At the OFR2 level, CdHfZn (space group P4/nmm, No. 129) (cell parameters taken from HfAgZn) shows a density of states within about 0.2 eV of the Fermi level of 0.562 states/eV per atom. At the r2SCAN meta-GGA level, φ-AgIn2 (space group I4/mcm) (at 0.5 GPa) shows a density of states within about 0.2 eV of the Fermi level of 0.377 states/eV per atom. According to DFT-LDA, AuBaGe2In (space group I4mm, No. 107) (cell parameters taken from BaAuAlGe2) has a density of states within about 0.2 eV of the Fermi level of 0.324 states/eV per atom. According to DFT-LDA, BRh6Sc2 (space group Fm-3m, No. 225) (cell parameters taken from Ti2Rh6B) has a density of states within about 0.2 eV of the Fermi level of 0.538 states/eV per atom.